PBEsol predicts that an Ag₈Al(001) slab [No. 139] (8.1 Å film) (remark: doubtful: the k-mesh, or the interpolation on it, may be too coarse) has a density of states within about 0.2 eV of the Fermi level of 0.392 states/eV per atom.

HSE06 predicts that a CaPdIn₂(001) slab [No. 63] (3.9 Å film) has a density of states within about 0.2 eV of the Fermi level of 0.798 states/eV per atom.

r2SCAN predicts that a Mn₂Zn₅(110) slab [No. 15] (8.6 Å film) (remark: not the ground state) has a density of states within about 0.2 eV of the Fermi level of 0.479 states/eV per atom and a largest spin moment on one atom of 4.111 μB.

PBEsol predicts that ZrCo2P2 [I4/mmm] has a density of states within about 0.2 eV of the Fermi level of 0.478 states/eV per atom, a spin polarisation near the Fermi level of 1.34 %, a shear modulus (Hill average) of 111.8 GPa, a Young's modulus (Hill average) of 285.9 GPa, an elastic constant C11 of 372.4 GPa and an elastic constant C12 of 105.7 GPa.

r2SCAN gives a LuFe₄Ge₂(100) slab [No. 136] (10.5 Å film) a density of states within about 0.2 eV of the Fermi level of 0.809 states/eV per atom, a spin polarisation near the Fermi level of -17.98 % and a largest spin moment on one atom of 2.691 μB.

PBEsol predicts that the (10-10) surface of Zr2TiAl3 [P63/mmc] (9.3 Å film) has a density of states within about 0.2 eV of the Fermi level of 1.057 states/eV per atom.

PBEsol predicts that the (010) surface of Au2Cu [Pnma] (8.0 Å film) has a density of states within about 0.2 eV of the Fermi level of 0.361 states/eV per atom.

r2SCAN predicts that a Ba₃Ag₂Sn₂(010) slab [No. 12] (9.9 Å film) has a density of states within about 0.2 eV of the Fermi level of 0.572 states/eV per atom.

HSE06 gives a (110) surface slab of Mg₃Ir₂Ag (about 11 Å thick (on the ordered crystal's own axes)) a density of states within about 0.2 eV of the Fermi level of 0.260 states/eV per atom.

PBEsol gives a Ba₂Pt(112̄0) slab [No. 166] (6.8 Å film) a density of states within about 0.2 eV of the Fermi level of 0.677 states/eV per atom.

r2SCAN gives a TiTaNbIr(110) slab [No. 216] (6.7 Å film) a density of states within about 0.2 eV of the Fermi level of 1.051 states/eV per atom.

r2SCAN+rVV10 gives a Zr₂FeSi₂(100) slab [No. 127] (12.3 Å film) a density of states within about 0.2 eV of the Fermi level of 0.598 states/eV per atom.

PBEsol predicts that Ni3Sn2 [R-3m] has a density of states within about 0.2 eV of the Fermi level of 0.583 states/eV per atom, a shear modulus (Hill average) of 59.37 GPa, a Young's modulus (Hill average) of 155.0 GPa, an elastic constant C11 of 234.9 GPa, an elastic constant C12 of 115.8 GPa and an elastic constant C13 of 76.33 GPa.

HSE06 predicts that LaYRuPd [No. 216] has a density of states within about 0.2 eV of the Fermi level of 0.457 states/eV per atom and a mean Fermi velocity of 4.758 10⁵ m/s.

vdW-DF-cx predicts that the (110) surface of TiVRuSn [F-43m] (4.4 Å film) has a density of states within about 0.2 eV of the Fermi level of 0.828 states/eV per atom, a spin polarisation near the Fermi level of 58.12 % and a largest spin moment on one atom of 2.299 μB.

r2SCAN+rVV10 predicts that a MoNiAu₂(110) slab [No. 99] (7.8 Å film) has a density of states within about 0.2 eV of the Fermi level of 0.654 states/eV per atom.